LuBa₂PO₆ (Fm-3m), +0.8% biaxial strain in the (001) plane by hybrid DFT (HSE06) -> volume 13 Å³/atom
antiperovskite SnCa₃O (Pm-3m) by DFT (PBEsol) -> lowest optical phonon at the zone centre (negative if imaginary) 120.5 cm⁻¹
ZrPt2S3Se3 (P3m1) by HSE06+D3(BJ) (remark: doubtful: the gap is so narrow that the bands may be crossed or inverted) -> calculated smallest direct gap 1.296 eV
Al₃Ti₄ (P6/mmm) by MACE-MPA-0 (machine-learned potential) (remark: without LO-TO splitting) -> top optical phonon 414 cm-1
Ir2ZnSi (P4/mmm) by SevenNet-0 (machine-learned potential) -> volume 14 Å³/atom
SnGeSi (P-3m1), +4.5% biaxial strain in the (0001) plane, other dimensions held by DFT (r2SCAN) -> density of states within about 0.2 eV of the Fermi level 0.048 states/eV per atom, energy relative to the unstrained cell 45.64 meV/atom, mean in-plane stress, positive in tension 5.823 GPa
PbCd3S4 (Cm), on the lattice of PbCd3Se4 by DFT (LDA) -> calculated band gap 0.9 eV
ordered MgS₀.₈Te₀.₂ (R3m) by DFT (PBEsol) -> hole mass (harmonic mean over directions) 0.443 m_e, shear modulus (Hill average) 15.80 GPa, Young's modulus (Hill average) 43.01 GPa, elastic constant C11 76.42 GPa, elastic constant C12 43.11 GPa
BiP₃S₆ (P2₁/m) by PET-MAD-S 1.6+D3(BJ) (machine-learned potential) -> energy of formation -0.2 eV/atom
Ga₅InBN₇ (R3m) by DFT (PBEsol) -> energy of formation -0.4 eV/atom
VInCaF₆ (P312), -0.75% uniaxial strain along [0001] by PET-OMat-S (machine-learned potential) -> lowest optical phonon at the zone centre (negative if imaginary) 59.17 cm⁻¹
Al₂Rh₃Fe (P4/mmm) by DFT (r2SCAN) -> lattice constant a 2.978 Å, lattice constant c 8.976 Å, density 8.731 g/cm³, mean distance to the nearest neighbour 2.575 Å, mean distance from Al to its 8 nearest neighbours 2.577 Å
Ga₄HgSb₄Te (R3m), +2% uniaxial strain along [11-20] by DFT (r2SCAN) (remark: doubtful: differences from other cells or methods may come from unequal k-meshes, smearings or other settings) -> lowest optical phonon at the zone centre (negative if imaginary) 20.93 cm⁻¹
TaScP₂ (R-3m) by optB88-vdW -> volume 17 Å³/atom
ZnLuPO (R-3m), -2.4% uniaxial strain along [1-100] by LDA (VWN) -> calculated band gap 0.7 eV
GaInYLa (P4mm) by MACE-MPA-0 (machine-learned potential) -> elastic constant C44 31.99 GPa, Poisson's ratio (Hill average) 0.342, longitudinal speed of sound in a polycrystal 3.537 km/s, transverse speed of sound in a polycrystal 1.734 km/s, elastic Debye temperature 193.5 K
ReLaSi₂ (Cmcm) by SevenNet-0 (machine-learned potential) -> energy of formation -0.6 eV/atom
CrB₄ (Immm), +0.8% biaxial strain in the (001) plane by hybrid DFT (HSE06) -> lowest optical phonon at the zone centre (negative if imaginary) 360.5 cm⁻¹
Ir₂Te (P6₃/mmc) by DFT (PBEsol) -> bulk modulus 207 GPa
AgPd (Fd-3m) by DFT (LDA) -> energy of formation -0.1 eV/atom
CuAuCa₂P₂ (P-6m2), +1% biaxial strain in the (10-10) plane, other dimensions held by hybrid DFT (HSE06) -> energy relative to the unstrained cell 2.039 meV/atom, mean in-plane stress, positive in tension 1.604 GPa
half-Heusler BiPtLu by WC -> calculated band gap 0.0 eV
Sr₂F₂ClBr (P4mm) by DFT (r2SCAN) -> mean electron mass 0.53 m_e
CoO (P4₂/mmc), on the lattice of CrO by DFT (PBEsol) -> density of states within about 0.2 eV of the Fermi level 1.459 states/eV per atom, mean Fermi velocity 0.919 10⁵ m/s, spin polarisation near the Fermi level -84.63 %
InNi2Sn (P4/mmm) by hybrid DFT (HSE06) -> elastic Debye temperature 269.4 K
NiMoHfSi₂ (I-4m2), on the lattice of HfCoNiSi2 by DFT (PBEsol) -> density of states within about 0.2 eV of the Fermi level 0.679 states/eV per atom
Zn₄Cd₂S₃Se₃ (P3m1) by DFT (r2SCAN) -> energy of formation -0.8 eV/atom
AlScYN₃ (P3m1), +2.4% uniaxial strain along [1-100], other dimensions held by rev-vdW-DF2 -> calculated smallest direct gap 1.525 eV
Sn₂BaO₃ (C2/c), +1.5% shear strain between [001] and [010] by DD-PBE0 -> calculated smallest direct gap 2.559 eV
ScNa₂SbTe₄ (P2/m) by DFT (r2SCAN) (remark: without LO-TO splitting) -> top optical phonon 219 cm-1
SnGe (P63mc), +0.5% uniaxial strain along [0001] by mBEEF -> calculated band gap 0.0 eV
CuKS (P6₃/mmc) by DFT (r2SCAN) -> mean electron mass 0.20 m_e